Simulation summary

- Au1 Zn2 (I4/mmm, tetragonal): BLYP theoretical band gap 0.00 eV
- Ge1 Re1 S2 Se2 (P3m1, trigonal), cell parameters taken from SnReS2Se2: LDA D(E) averaged from about 0.2 eV below to about 0.2 eV above E_F 0.570 states/eV per atom, spin polarisation of the electronic states near the Fermi level 26.93 %, highest spin magnetic moment among all atomic sites 0.605 Bohr magnetons
- HfGeSi2O8 (Cmm2): MACE-MPA-0 (machine-learned potential) bulk modulus K 241 GPa
- Pt1 Te4 V1 (P2/m, monoclinic), -2.4% (001) biaxial strain: PBEsol D(E) averaged from about 0.2 eV below to about 0.2 eV above E_F 0.540 states/eV per atom, spin polarisation of the electronic states near the Fermi level 39.93 %, highest spin magnetic moment among all atomic sites 1.550 Bohr magnetons, total energy per atom referenced to zero strain 5.628 meV per atom, average in-plane stress (σ_xx + σ_yy)/2 (tensile > 0) -1.547 GPa